Calculations on a neutral Zn vacancy in CdZnS2 (P3m1) (36-atom cell) with HSEsol (remark: doubtful) yield a net magnetic moment of the simulation cell (spin only) of 2 Bohr magnetons.

Calculations on a (001)-oriented FeB surface (No. 63) (7.4 Å thin film) with PET-OMat-S (machine-learned potential) yield a surface formation energy of 3.03 J/m2.

With PBE+D3, we obtain for CdAl (No. 166) an atomic volume of 19.3 A^3/atom.

With PBEsol, we obtain for Ni6PGaSn (No. 174) an average DOS within approximately ±0.4 eV of the Fermi level of 0.296 states/eV per atom and a ΔH_mix relative to Ni6PSn2 (P-62m) and Ni6PGa2 (P-62m) of -0.646 meV per atom.